DFT results

Task: estimate the r2SCAN result for Mg6RuO8 (space group Fm-3m).
Answer: elastic tensor component C11 265 GPa, elastic tensor component C12 85.5 GPa and elastic tensor component C44 108 GPa